PBEsol predicts that cleavage along the (001) plane of tetragonal FePd in No. 123 (L10-ordered, one face Fe-terminated and the other Pd-terminated, cut across a 1.86 Å interplanar gap) has a cohesive stress at a rigid separation of 1.4 Å of 17.7 GPa, a cohesive stress at a rigid separation of 1.9 Å of 9.77 GPa, a cohesive stress at a rigid separation of 2.6 Å of 3.67 GPa and a cohesive stress at a rigid separation of 3.6 Å of 0.64 GPa.
r2SCAN gives decohesion at a (0001) layer of zirconium atoms substituting for ruthenium in hexagonal Ru in No. 194 (zirconium sheet concentration 3.95/nm², equivalent to 1 in every 4 primitive planar cells, neutral supercell, split at an interlayer distance of 2.13 Å) a cohesive stress at a rigid separation of 0.25 Å of 27.9 GPa, a cohesive stress at a rigid separation of 0.45 Å of 34.6 GPa, a cohesive stress at a rigid separation of 0.57 Å of 35.4 GPa, a cohesive stress at a rigid separation of 0.65 Å of 35.2 GPa, a cohesive stress at a rigid separation of 0.9 Å of 31.7 GPa and a cohesive stress at a rigid separation of 1.4 Å of 20.8 GPa.